DFT results

LAK on r²SCAN geometries predicts that an O atom (bonded to 1 In and 2 Zn; 3.10 Å from the defect) at interstitial H (charge +1; as a hydroxyl; nearest metals Zn at 2.4 Å, Zn at 2.5 Å, Zn at 2.5 Å, In at 2.7 Å and Ga at 2.9 Å) in non-crystalline InGaZnO4 (remark: such values missed their lab check; a learned potential made the glass) has a C_Q(¹⁷O) of 4.63 MHz.